Mg3SbN (Pm-3m) | DFT (r2SCAN) | formation energy from the elements -0.76 eV atom⁻¹
Ag₂HgGeS₄ (No. 7) | DFT (r2SCAN) | shear modulus μ 15 GPa | Young's modulus E 41 GPa
Bi₂OSe₂ (No. 12) | phonons at Γ and the response to a field (r2SCAN+rVV10) | static dielectric constant ε_s (AMSET input) 32.8 | polar phonon effective energy ħω_eff 25 meV
Bi₂Te₄O₁₁ (No. 15) | r2SCANh, of the electrons alone, at long wavelengths | refractive index n 2.189 | n_max − n_min 0.272; vs expt.: Bi2Te4O11 (chekhovichite, P21): refractive index 2.45 (at 589 nm, least principal value)